According to r2SCAN+rVV10, tetragonal Fe2ThP2 (I4/mmm) has a largest atomic moment of 0.78 μB, a magnetisation of 0.00 T, a size of the spin polarisation at Fermi level of 0.0 % and a lead of parallel spins over the best other order of -159 meV per magnetic atom.

According to r2SCAN, monoclinic MoVMg2O6 (P2_1/c) has a largest atomic moment of 1.35 μB, a magnetisation of 0.00 T and a lead of parallel spins over the best other order of -22 meV per magnetic atom.

According to r2SCAN+U, monoclinic BeFe2Te4O12 (Cc) has a largest atomic moment of 3.80 μB, a magnetisation of 0.00 T and a lead of parallel spins over the best other order of -6.1 meV per magnetic atom.

According to r2SCAN, rhombohedral Mn3CuSe4 (R3m) has a largest atomic moment of 4.31 μB, a magnetisation of 0.30 T, a size of the spin polarisation at Fermi level of 88 % and a lead of parallel spins over the best other order of -71 meV per magnetic atom.

At the r2SCAN+U level, Na2Ni3O5 (C2/m) (remark: the magnetic order is undecided) shows a largest atomic moment of 1.42 μB, a magnetisation of 0.24 T, a size of the spin polarisation at Fermi level of 100 % and a lead of parallel spins over the best other order of -30 meV per magnetic atom.

At the r2SCAN level, trigonal GdLaO3 (P-3m1) shows a largest atomic moment of 6.86 μB, a magnetisation of 0.00 T and a lead of parallel spins over the best other order of -3.4 meV per magnetic atom.

According to r2SCAN, orthorhombic NiLaBa2O5 (Ima2) has a largest atomic moment of 1.80 μB, a magnetisation of 0.00 T and a lead of parallel spins over the best other order of -4 meV per magnetic atom.

According to r2SCAN+rVV10, LaVF6 (R-3) (remark: the magnetic order is undecided) has a largest atomic moment of 1.50 μB, a magnetisation of 0.25 T and a lead of parallel spins over the best other order of 0.0 meV per magnetic atom.